Within r²SCAN, Cr3Mn3B8 (Pmm2, No. 25) is found to have a resistivity–mean free path product along the worst axis of 23.1 ×10⁻¹⁶ Ω m² and a degree of transport spin polarisation of -16 %. Within r²SCAN, La2Al3 (Cmce, No. 64) is found to have a resistivity–mean free path product along the worst axis of 40.1 ×10⁻¹⁶ Ω m². ScRh4Al3 (P4/mmm) was studied in r²SCAN, where its resistivity–mean free path product along the worst axis equals 21.3 ×10⁻¹⁶ Ω m². ScHf2Zr3 (P-62m) was studied in r²SCAN, where its resistivity–mean free path product along the worst axis equals 26.0 ×10⁻¹⁶ Ω m². Y5Bi2Sb2 (Cmce, No. 64) was studied in r2SCAN+rVV10, where its resistivity–mean free path product along the worst axis equals 48.3 ×10⁻¹⁶ Ω m² and its degree of transport spin polarisation equals 23 %. Within r²SCAN, Mo3Al4Ge2 (C2, No. 5) is found to have a resistivity–mean free path product along the worst axis of 47.7 ×10⁻¹⁶ Ω m². Sr2Pt7AlP3 (I-4m2, No. 119) was studied in r²SCAN, where its resistivity–mean free path product along the worst axis equals 255 ×10⁻¹⁶ Ω m². Within r²SCAN, La3Pd4Al7 (C2/m) is found to have a resistivity–mean free path product along the worst axis of 47.4 ×10⁻¹⁶ Ω m². Hf4AuAl3 (Pmm2) was studied in r²SCAN, where its resistivity–mean free path product along the worst axis equals 33.8 ×10⁻¹⁶ Ω m². Within r²SCAN, Sc2Co2Zn (C2/c, No. 15) is found to have a resistivity–mean free path product along the worst axis of 37.7 ×10⁻¹⁶ Ω m². Within r2SCAN+rVV10, K4Tl3Cl8 (C2/m) is found to have a resistivity–mean free path product along the worst axis of 95.4 ×10⁻¹⁶ Ω m². Within r²SCAN, TiNbSi2As2 (P4mm, No. 99) is found to have a resistivity–mean free path product along the worst axis of 50.8 ×10⁻¹⁶ Ω m². BaMnN3 (Cmcm, No. 63) was studied in r²SCAN, where its resistivity–mean free path product along the worst axis equals 922 ×10⁻¹⁶ Ω m². Within r²SCAN, Ti2TaPt (Ama2, No. 40) is found to have a resistivity–mean free path product along the worst axis of 16.4 ×10⁻¹⁶ Ω m². Within r²SCAN, Zr3S (Cmcm, No. 63) is found to have a resistivity–mean free path product along the worst axis of 28.5 ×10⁻¹⁶ Ω m². Within r²SCAN, Pd3PtZn6 (P21/m, No. 11) is found to have a resistivity–mean free path product along the worst axis of 24.2 ×10⁻¹⁶ Ω m². Within r²SCAN, LiPd3Ga (Cmcm, No. 63) is found to have a resistivity–mean free path product along the worst axis of 14.1 ×10⁻¹⁶ Ω m². Within r²SCAN, Ti2Nb4Ge5 (Ibam) is found to have a resistivity–mean free path product along the worst axis of 36.7 ×10⁻¹⁶ Ω m². Within r²SCAN, GdAg2Si2 (I4/mmm, No. 139) is found to have a resistivity–mean free path product along the worst axis of 23.8 ×10⁻¹⁶ Ω m². Co2RuGaC (P4/mmm, No. 123) was studied in r²SCAN, where its resistivity–mean free path product along the worst axis equals 36.2 ×10⁻¹⁶ Ω m². Within r²SCAN, Sr2Ir3AuGe4 (P-4m2, No. 115) is found to have a resistivity–mean free path product along the worst axis of 33.0 ×10⁻¹⁶ Ω m². Within r²SCAN, Ce2Pt8P (Amm2, No. 38) is found to have a resistivity–mean free path product along the worst axis of 28.6 ×10⁻¹⁶ Ω m² and a degree of transport spin polarisation of -25 %. Rh4Pd2In2C (P4/mmm) was studied in r²SCAN, where its resistivity–mean free path product along the worst axis equals 13.1 ×10⁻¹⁶ Ω m². Cu4AuAl (C2/m) was studied in r²SCAN, where its resistivity–mean free path product along the worst axis equals 8.52 ×10⁻¹⁶ Ω m². Y2Ni2Ga (Cmmm, No. 65) was studied in r²SCAN, where its resistivity–mean free path product along the worst axis equals 25.0 ×10⁻¹⁶ Ω m². SrAuIn6 (P4/mmm, No. 123) was studied in r²SCAN, where its resistivity–mean free path product along the worst axis equals 29.3 ×10⁻¹⁶ Ω m². Cu2NbGe (P4/mmm, No. 123) was studied in r²SCAN, where its resistivity–mean free path product along the worst axis equals 22.2 ×10⁻¹⁶ Ω m². Within r²SCAN, Mg4AgGa (C2/m, No. 12) is found to have a resistivity–mean free path product along the worst axis of 11.6 ×10⁻¹⁶ Ω m². Within r²SCAN, Lu2TlC (P63/mmc) is found to have a resistivity–mean free path product along the worst axis of 317 ×10⁻¹⁶ Ω m². Within r²SCAN, Ti2Ta4W3 (P-3m1, No. 164) is found to have a resistivity–mean free path product along the worst axis of 10.9 ×10⁻¹⁶ Ω m². Within r²SCAN, Ba2Au3Al4Sn (P-4m2, No. 115) is found to have a resistivity–mean free path product along the worst axis of 39.1 ×10⁻¹⁶ Ω m². Au2Zn8Ga (C2/m, No. 12) was studied in r²SCAN, where its resistivity–mean free path product along the worst axis equals 13.5 ×10⁻¹⁶ Ω m².